Calculations on gaseous CFCl2Br (name: bromodichlorofluoromethane) with ωB97X-D3(BJ) yield a Cl–C–F valence angle of 109 deg.